Within DFT-PBEsol, fluorite-type NiSi2(111) (15.6 Å film) is found to have a density of states at the Fermi level of 0.339 states/eV per atom.